Calculated properties

We ran r2SCAN+rVV10 on Fm$\bar{3}$m Au (111) on top of R$\bar{3}$c NdAlO$_{3}$ (11$\bar{2}$0) and found that its shortest distance across is 2.36 Å and its interface dipole is 0.725 eV.
When R$\bar{3}$m Ca$_{2}$PI (10$\bar{1}$1) on top of C2/c CaAl$_{4}$O$_{7}$ (11$\bar{1}$) is calculated with r2SCAN+rVV10, the shortest distance across is 2.26 Å.
We ran r2SCAN+rVV10 on F-43m BeTe(110) on P3221 SiO2(10-10) and found that its shortest distance across is 1.49 Å.
When Cmc2$_{1}$ Ge$_{2}$ON$_{2}$ (100) on top of P4$_{1}$2$_{1}$2 SiO$_{2}$ (101), fit 2 is calculated with r2SCAN+rVV10, the shortest distance across is 1.61 Å.
We ran r2SCAN+rVV10 on C2/m BiS$_{2}$ (10$\bar{1}$) on top of Fd$\bar{3}$m Si (111) and found that its shortest distance across is 2.14 Å.
We ran r2SCAN+rVV10 on Pnma Ni2Si(001) on P4/nmm LiOH(001) and found that its shortest distance across is 2.10 Å and its interface dipole is 2.81 eV.
When Fm$\bar{3}$m Rh (111) on top of P6$_{3}$/mmc YSF (0001) is calculated with r2SCAN+rVV10, the shortest distance across is 2.17 Å and the interface dipole is -0.209 eV.
We ran r2SCAN+rVV10 on Fm-3m HfN(100) on P-3m1 ZrSe2(0001) and found that its shortest distance across is 2.74 Å and its interface dipole is -3.00 eV.
We ran r2SCAN+rVV10 on P6$_{3}$/mmc Mo$_{2}$GaC (0001) on top of Fm$\bar{3}$m MgS (100) and found that its shortest distance across is 2.54 Å and its interface dipole is 2.27 eV.
When Pm$\bar{3}$m LuPd (110) on top of I4/mmm Ca$_{4}$Sb$_{2}$O (001) is calculated with r2SCAN+rVV10, the shortest distance across is 2.84 Å and the interface dipole is 0.902 eV.
When P4/nmm ZrS (001) on top of I4$_{1}$/a SrZnF$_{4}$ (001) is calculated with r2SCAN+rVV10, the shortest distance across is 2.30 Å and the interface dipole is 0.287 eV.
We ran r2SCAN+rVV10 on P$\bar{3}$1m Ta$_{2}$N (0001) on top of P$\bar{3}$m1 Rb$_{2}$PtC$_{2}$ (11$\bar{2}$0) and found that its shortest distance across is 2.23 Å and its interface dipole is 2.81 eV.
We ran r2SCAN+rVV10 on Fm$\bar{3}$m NbN (100) on top of C2/m As$_{2}$Te$_{3}$ (001) and found that its shortest distance across is 2.72 Å and its interface dipole is -1.41 eV.
When Pm$\bar{3}$m CuAu$_{3}$ (110) on top of Pna2$_{1}$ CdP$_{2}$ (100) is calculated with r2SCAN+rVV10, the shortest distance across is 2.34 Å and the interface dipole is 0.881 eV.
When Fm$\bar{3}$m PtIn$_{2}$ (111) on top of P6$_{3}$/mmc GaSe (0001) is calculated with r2SCAN+rVV10, the shortest distance across is 3.12 Å and the interface dipole is 0.0640 eV.
When Pnma Co2Si(101) on Ia-3 Dy2O3(110) is calculated with r2SCAN+rVV10, the shortest distance across is 1.68 Å and the interface dipole is 2.62 eV.